Computed values

crystal; experimental value; method; remark; result
Os(0001) on top of Mo2N(100) (anti-anatase type); -; r²SCAN+rVV10; -; "interface separation energy 4.44 J m-2; interfacial work of adhesion (bounded above by 2γ of the metal) 4.44 J m-2; equilibrium contact angle 77 °; interlayer distance at the interface 2.24 Å"
film of SrO(100) on BiInO3(110); -; r²SCAN+rVV10; -; "work of separation per unit area 0.88 J m-2; shortest interfacial contact distance 2.19 Å; interface dipole Δ -1.04 eV"
Bi(0001) on top of Ta-terminated TaB2(0001) (aluminium diboride type); -; r²SCAN+rVV10; -; "interface separation energy 1.70 J m-2; interfacial work of adhesion (bounded above by 2γ of the metal) 0.62 J m-2; equilibrium contact angle 0 °; interlayer distance at the interface 2.46 Å"
Ba(110) on AlN(11−20) (wurtzite structure); -; r²SCAN+rVV10; this method failed its lab check; "interface separation energy 1.20 J m-2; interfacial work of adhesion (bounded above by 2γ of the metal) 0.80 J m-2; equilibrium contact angle 0 °"
Cmcm Sr3Sn2O7(100) on Fm-3m NaCl(100); -; r²SCAN+rVV10; -; "work of separation per unit area 0.87 J m-2; shortest interfacial contact distance 2.42 Å; interface dipole Δ -1.25 eV"
Zn(0001) on top of Si-terminated La2SiO5(010) (X1 oxyorthosilicate type); -; r²SCAN+rVV10; this method failed a lab check: a work of adhesion's change between two substrates; "interface separation energy 0.59 J m-2; interfacial work of adhesion (bounded above by 2γ of the metal) 0.59 J m-2; equilibrium contact angle 89 °"
film of Ta(110) on Li(110); -; r²SCAN+rVV10; -; "work of separation per unit area 2.04 J m-2; shortest interfacial contact distance 2.84 Å; ΔΦ (Ta relative to Li) 1.74 eV"
film of V3Si(100) on V2AlC(0001); -; r²SCAN+rVV10; -; "work of separation per unit area 4.86 J m-2; shortest interfacial contact distance 2.40 Å; ΔΦ (V3Si relative to V2AlC) -0.54 eV"
film of AlF3(01-12) on rhombohedral InSe(0001); -; r²SCAN+rVV10; -; "work of separation per unit area 0.19 J m-2; shortest interfacial contact distance 3.00 Å; interface dipole Δ 0.08 eV"
film of MgB2(10-11) on SiC(110) [F-43m]; -; r²SCAN+rVV10; this method failed a lab check: work of separation; work of separation per unit area 2.83 J m-2
Sn(100) on top of Al2O3(01−12) (corundum structure); Sn on Al2O3: work of adhesion 0.204 J/m² (liquid metal, at metal's melting point); r²SCAN+rVV10; this method failed a lab check: a work of adhesion's change between two substrates; "interface separation energy 0.56 J m-2; interfacial work of adhesion (bounded above by 2γ of the metal) 0.56 J m-2; equilibrium contact angle 94 °"
Pm-3n Nb3Te(110) on Ia-3 In2O3(110); -; r²SCAN+rVV10; this method failed a lab check: work of separation; work of separation per unit area 3.63 J m-2
film of WC(10-10) on Cu2ZnSiTe4(001); -; r²SCAN+rVV10; this method failed a lab check: work of separation; work of separation per unit area 1.10 J m-2
film of ZrTe(10-11) on cubic CdSe(110); -; r²SCAN+rVV10; this method failed a lab check: work of separation; work of separation per unit area 1.48 J m-2
Rh(001) on top of ZrO2(110) (polar orthorhombic hafnia structure); -; r²SCAN+rVV10; this method failed a lab check: a work of adhesion's change between two substrates; "interface separation energy 1.85 J m-2; interfacial work of adhesion (bounded above by 2γ of the metal) 1.85 J m-2; equilibrium contact angle 113 °"
Pm-3m PrMg(100) on Imm2 Cu2GeTe3(010); -; r²SCAN+rVV10; -; "work of separation per unit area 2.43 J m-2; shortest interfacial contact distance 2.84 Å; ΔΦ (PrMg relative to Cu2GeTe3) -2.05 eV"
film of LaPt2(111) on KLaTe2(0001); -; r²SCAN+rVV10; this method failed a lab check: work of separation; work of separation per unit area 0.93 J m-2
film of HoTl(110) on Nb5Ge3(110); -; r²SCAN+rVV10; -; "work of separation per unit area 2.83 J m-2; shortest interfacial contact distance 2.97 Å; ΔΦ (HoTl relative to Nb5Ge3) -0.02 eV"
P63/mmc MoS2(0001) on P42/mnm MgF2(101); -; r²SCAN+rVV10; -; "work of separation per unit area 0.29 J m-2; shortest interfacial contact distance 2.98 Å; interface dipole Δ -0.06 eV"
film of Ti5Si4(001) on Cu15Si4(100); -; r²SCAN+rVV10; -; "work of separation per unit area 3.48 J m-2; shortest interfacial contact distance 2.33 Å; ΔΦ (Ti5Si4 relative to Cu15Si4) -1.08 eV"
film of SnSe(010) [Cmcm] on BeSe(110); -; r²SCAN+rVV10; -; "work of separation per unit area 0.25 J m-2; shortest interfacial contact distance 3.45 Å; interface dipole Δ 0.04 eV"
Ca(001) on top of C-terminated Ti3AlC(001) (antiperovskite type); -; r²SCAN+rVV10; -; "interface separation energy 1.64 J m-2; interfacial work of adhesion (bounded above by 2γ of the metal) 1.10 J m-2; equilibrium contact angle 0 °; interlayer distance at the interface 2.31 Å"
Bi(0001) on top of ScN(001) (rock salt type); -; r²SCAN+rVV10; this method failed its lab check; "interface separation energy 0.45 J m-2; interfacial work of adhesion (bounded above by 2γ of the metal) 0.45 J m-2; equilibrium contact angle 64 °"
film of TmMg(100) on Ta2Ni(211); -; r²SCAN+rVV10; -; "work of separation per unit area 3.43 J m-2; shortest interfacial contact distance 2.61 Å; ΔΦ (TmMg relative to Ta2Ni) -1.41 eV"